According to HSE06, MgZnAsBr (P3̄m1, trigonal) has a calculated direct gap E_g^dir of 2.00 eV.
According to HSE06, Mg₈ZnV₆O₂₄ (I4̄, tetragonal) has an enthalpy of formation of -2.6 eV/atom.
According to r2SCAN, ordered Ba₀.₅Ca₀.₅Tl₃(112) (P4/mmm, tetragonal) has a work function of 3.2 eV.
According to r2SCAN, MgCoB4 (Pbam) has a theoretical density of 4.17 g/cm³, an energy relative to competing phases of -5 meV atom⁻¹, an E_coh of 5.44 eV/atom and a DOS at E_F of 0.12 per eV per atom.
At the r2SCAN level, MgSi₁₀C₁₀ (R3m, rhombohedral) (temperature: 300) shows a κ_ph ∥ c (300 K, BTE, r2SCAN) of 47.85 W/mK.
According to r2SCAN+rVV10, CdI (P3̄m1, trigonal) has a theoretical density of 5.36 g/cm³, an energy relative to competing phases of 57 meV atom⁻¹ and an E_coh of 1.87 eV/atom.
At the r2SCAN level, Tl₂AgAl₃Si₃O₁₂ (P3, trigonal) shows an enthalpy of formation of -2.6 eV/atom.
According to r2SCAN+rVV10, the (021) surface of YGe3 (Cmcm) has a work function of 4.6 eV.
According to HSE06, on the structure from r2SCAN+U, FeInF₅ (C2/c, monoclinic) has an ion-clamped dielectric constant of 2.27.
At the r2SCAN level, TlLa2I2 (R-3m) shows a theoretical density of 6.00 g/cm³, an energy relative to competing phases of 32 meV atom⁻¹, an E_coh of 3.70 eV/atom and a DOS at E_F of 0.49 per eV per atom.
At the r2SCAN+U, averaged at 300 K level, Tl₂CoMnO₆ (P2₁/c, monoclinic) shows an average hole effective mass of 1.22 mₑ.
At the r2SCAN level, RbHg₃Cd₃GeAs₃S₁₂(112̄0) (R3, rhombohedral) (remark: may be polar) shows a γ_surf of 0.4 J/m^2.